DFT results

Within PET-OMAD-S (machine-learned potential), In6PAs4Sb (space group P3m1) is found to have an enthalpy of formation of -0.16 eV/atom. Within DFT-r2SCAN, trigonal Cd₅ZnSe₂Te₄ (space group P3m1, #156) is found to have an enthalpy of formation of -0.61 eV/atom. monoclinic Sb₂Te₂O₇ (space group C2/m, #12) was studied in BEEF-vdW, where its enthalpy of formation equals -1.16 eV/atom. Within RPA@r²SCAN, cubic NaMgIrH₆ (space group F4̄3m, #216) is found to have an enthalpy of formation of -0.37 eV/atom. Within DFT-PBEsol, Ga4PSb3 (space group P-4m2) is found to have an enthalpy of formation of -0.14 eV/atom. Mg2NiAu3 (space group R-3m) was studied in PET-OMat-S (machine-learned potential), where its enthalpy of formation equals -0.31 eV/atom. trigonal Ti₄CuAl₃ (space group P3m1, #156) was studied in DFT-r2SCAN, where its enthalpy of formation equals -0.10 eV/atom. cubic TiNbMo₄ (space group F4̄3m, #216) was studied in DFT-HSE06, where its enthalpy of formation equals 0.03 eV/atom. weberite Sr₂Sb₂O₇ was studied in DFT (LDA) (remark: doubtful: it includes the strain energy of another functional's geometry), where its enthalpy of formation equals -2.53 eV/atom. orthorhombic KRbMg₂Ag₂Te₄ (space group C222, #21) was studied in SevenNet-l3i5+D3(BJ) (machine-learned potential), where its enthalpy of formation equals -0.74 eV/atom. Within vdW-DF-cx, monoclinic SbInS₃ (space group P2₁/m, #11) (remark: doubtful: it includes the strain energy of another functional's geometry) is found to have an enthalpy of formation of -0.51 eV/atom. Within DFT-r2SCAN, Zr3PtCu2Al3 (space group P-62m) is found to have an enthalpy of formation of -0.72 eV/atom. Within DFT-PBEsol, RhPdNi2Ge2 (space group P4mm) is found to have an enthalpy of formation of -0.49 eV/atom. hexagonal Li₇Sb (space group P6̄m2, #187) was studied in r²SCAN+SOC, where its enthalpy of formation equals -0.28 eV/atom. Within DFT-r2SCAN, L10 VPt is found to have an enthalpy of formation of -0.62 eV/atom. Within DFT-r2SCAN, tetragonal NbV₃Pt₆Zn₂ (space group I4mm, #107) is found to have an enthalpy of formation of -0.64 eV/atom. Within SevenNet-l3i5+D3(BJ) (machine-learned potential), trigonal NaGaSbH (space group P3m1, #156) is found to have an enthalpy of formation of -0.22 eV/atom. Within RPA@r²SCAN, triclinic PSe₂S₃F (space group P1, #1) (remark: doubtful: it includes the strain energy of another functional's geometry) is found to have an enthalpy of formation of -0.40 eV/atom. Within r²SCAN+rVV10, Cs2BaCd2O4 (space group C2/m) (remark: doubtful: it includes the strain energy of another functional's geometry) is found to have an enthalpy of formation of -1.67 eV/atom. trigonal TaZr₂S₆ (space group P3̄m1, #164) was studied in HSE06+D3(BJ), where its enthalpy of formation equals -1.61 eV/atom. trigonal Mg₂SeCl₂ (space group P3̄m1, #164) was studied in PET-OMAD-S+D3(BJ) (machine-learned potential), where its enthalpy of formation equals -1.70 eV/atom. triclinic LiFeCl₆ (space group P1̄, #2) was studied in DFT-r2SCAN, where its enthalpy of formation equals -0.92 eV/atom. orthorhombic Hf₃GaN₂ (space group Immm, #71) was studied in DFT-PBEsol, where its enthalpy of formation equals -1.10 eV/atom. tetragonal TaTiRh₄Al₆ (space group I4/mmm, #139) was studied in DFT-PBEsol, where its enthalpy of formation equals -0.83 eV/atom.